First-principles data

formula & space group & method & remark & formation energy from the elements [eV per atom] & experiment \\
\hline
intermetallic Ta$_{2}$W & #63 & HSE06 & doubtful: it includes the strain energy of another functional's geometry & -0.08 & - \\
AsBNb$_{2}$ & #194 & r2SCAN+D3(BJ) & - & -0.82 & - \\
cadmium telluride (CdTe) & #62 & HSE06 & - & -0.50 & CdTe (F-43m): formation enthalpy = -92 kJ/mol (298 K) \\
MgZrIrIn & F-43m & SCAN+rVV10 & doubtful: it includes the strain energy of another functional's geometry & -0.65 & - \\
intermetallic ZrTaCo$_{4}$ & #216 & PBEsol & - & -0.28 & - \\
intermetallic BaAg & #62 & PET-OMAD-S (machine-learned potential) & - & -0.20 & - \\
intermetallic ScZrTiAl & #129 & PBEsol & - & -0.24 & - \\
intermetallic Sc$_{2}$NbZn & #123 & N12 & - & -0.04 & - \\
barium tantalum oxide (Ba$_{4}$Ta$_{2}$O$_{9}$) & #176 & r2SCAN+rVV10 & - & -3.28 & - \\
ordered Mg$_{0.8}$Zn$_{0.2}$Y & #123 & LDA & doubtful: it includes the strain energy of another functional's geometry & -0.13 & - \\
intermetallic Ti$_{3}$Ni$_{5}$ & #123 & r2SCAN & - & -0.41 & - \\
As$_{3}$Ga$_{5}$NP & #44 & PBEsol & - & -0.22 & - \\
Y8PtP3Te4 & R-3m & HSE06 & doubtful: it includes the strain energy of another functional's geometry & -1.68 & - \\
InGaNSb & Pmn21 & HSE06 & doubtful: it includes the strain energy of another functional's geometry & 0.09 & - \\
intermetallic Ti$_{4}$IrRh & #123 & HSE06 & doubtful: it includes the strain energy of another functional's geometry & -0.81 & - \\
intermetallic ScAgGa & #194 & PET-MAD-S 1.6 (machine-learned potential) & - & -0.48 & - \\
Hg3ZnSe4 & I-42m & PET-OMat-S (machine-learned potential) & - & -0.31 & - \\
gallium aluminum oxide (GaAlO$_{3}$) & #161 & r2SCAN & - & -2.73 & - \\
GeBiTe3 & P21/m & MS-B86bl & doubtful: it includes the strain energy of another functional's geometry & -0.08 & - \\
Pd3Au8 & C2/m & PBEsol & - & -0.09 & - \\
cadmium gallium aluminum oxide (CdGa$_{5}$Al$_{5}$O$_{16}$) & #8 & PBEsol & - & -2.37 & - \\
niobium tungsten selenide (NbWSe$_{4}$) & #51 & r2SCAN+rVV10 & - & -0.79 & - \\
hafnium titanium copper telluride (Hf$_{3}$Ti$_{3}$CuTe$_{2}$) & #189 & HSE06 & - & -0.36 & - \\
AgSbH5F & I4mm & SevenNet-0 (machine-learned potential) & - & -0.07 & - \\